Simulation summary

hexagonal RbBC8 (P-6, #174); HSE06 hybrid DFT; calculated min. direct gap 0.59 eV
rhombohedral NiAl3O6 (R3, #146); r2SCAN+U; calculated min. direct gap 1.01 eV
monoclinic MnSnVO6 (P2_1/c, #14); r2SCAN+U+rVV10; calculated min. direct gap 0.83 eV
TbH3 (Pm-3n); HSE06 hybrid DFT (remark: 4f levels left out); calculated min. direct gap 1.51 eV
monoclinic Ba2Sr2MnFeTaWO12 (Cc, #9); HSE06 hybrid DFT; calculated min. direct gap 1.92 eV
monoclinic Ni3HfO5 (Pc, #7); r2SCAN+U; calculated min. direct gap 3.60 eV
triclinic Mg4TiN4 (P-1, #2); HSE06 hybrid DFT; calculated min. direct gap 2.90 eV
rock-salt LiCl (Fm-3m); HSE06 hybrid DFT; calculated min. direct gap 7.90 eV; vs measured: band gap 9.5 eV (approximate, exciton absorption not clearly separated, optical absorption)